DFT results

rev-vdW-DF2 run on AlB5N5As [P-6m2] finished: average volume per atom = 11.3 Å3/atom
GGA-PBEsol run on ZrTiSi2 [Pmm2], at 6 GPa finished: average volume per atom = 15.2 Å3/atom
DFT-LDA run on TbTeF [P4/nmm] finished: magnetic moment per atom = 1.98 μB per atom
GGA-PBEsol run on MnPdN2 [I-42d] finished: calculated energy gap = 0.00 eV
GGA-PBEsol run on FeAlGe [I4mm] (remark: without LO-TO splitting) finished: ω_max(Γ) = 398 cm⁻¹
BEEF-vdW run on Y2CoAuO6 [R-3] (remark: doubtful) finished: maximum spin magnetic moment on a single atom = 0.678 Bohr magnetons
r²SCAN+D3(BJ) run on ordered GaSe0.5S0.5 [R3m], biaxially strained by +2% in the (0001) plane, cell otherwise fixed finished: electron band mass = 0.18 m0
PET-OMat-S (machine-learned potential) run on Pb5ZnSe6 [C2/m] finished: lowest Γ-point phonon frequency excluding acoustic modes (imaginary reported as negative) = -72.83 cm⁻¹
GGA-PBEsol run on K4HgP2 [R-3m] finished: electron band mass = 0.29 m0
GGA-PBEsol run on Ba4CaO5 [I4/m], on the lattice of Sr4CaO5 finished: bulk modulus B0 = 117 GPa
r²SCAN+D3(BJ) run on In2AlGa3Se6 [P-1], P-1 configuration, 40% heteroatomic pairs (remark: doubtful: it includes the strain energy of another functional's geometry) finished: energy relative to the ordered Cm structure = 1.327 meV atom⁻¹
HISS run on UV2 [Fd-3m], +3% uniaxial strain along [001] finished: DOS within ~0.2 eV of EF = 1.208 states/eV per atom, strain energy = 8.010 meV atom⁻¹, uniaxial tensile stress (negative in compression) = 5.233 GPa
GGA-PBEsol run on Mg2AgAlTe4 [I-42m] finished: Debye temperature ΘD from the average sound velocity = 183.6 K
GGA-PBEsol run on Zr3NbGa2C2 [P-3m1], P-3m1 order with 17% unlike pairs finished: E_f = -0.76 eV per atom
OFR2 run on Sc4SbTe4 [C2/m], ε_[001] = +2%, uniaxial finished: DOS within ~0.2 eV of EF = 0.345 states/eV per atom
r²SCAN-L run on Cs2MgSnTe4 [I-42m] finished: direction-averaged hole mass mh (harmonic mean) = 0.645 m0
GGA-PBEsol run on Mg2ScNbO6 [Fm-3m] finished: lowest Γ-point phonon frequency excluding acoustic modes (imaginary reported as negative) = -306.6 cm⁻¹
GGA-PBEsol run on Cs2LiRhF6 [P-3m1] finished: E_f = -2.45 eV per atom
HSE run on PuAl3 [Pm-3m] (remark: not the ground state) finished: magnetic moment per atom = 1.34 μB per atom
GGA-PBEsol run on RuFeCo4 [Pmmm], in the unit cell of RuFeIr4 finished: DOS within ~0.2 eV of EF = 1.517 states/eV per atom, near-EF spin polarization = -44.28 %, maximum spin magnetic moment on a single atom = 2.834 Bohr magnetons, atomic orbital magnetic moment (most magnetic element) = 0.081 Bohr magnetons
DFT-LDA run on Si4CSn3 [R3m], at 3 gigapascals finished: DOS within ~0.2 eV of EF = 0.178 states/eV per atom
GGA-PBEsol run on Fe3CoPt4Ni4 [Pmm2], +1.8% shear strain between [001] and [100] finished: magnetic moment per atom = 1.21 μB per atom
DFT-LDA run on CClN [I4mm], at 3 gigapascals finished: calculated energy gap = 3.97 eV
r²SCAN run on Zr3Ta3In2 [I4mm], in the unit cell of Ta3Nb3In2 finished: C33 = 219.8 GPa, C44 = 93.95 GPa, Poisson's ratio (Voigt–Reuss–Hill average) = 0.331, longitudinal wave velocity of the polycrystalline aggregate = 4.840 km s⁻¹, vt (polycrystal) = 2.434 km s⁻¹, Debye temperature ΘD from the average sound velocity = 305.7 K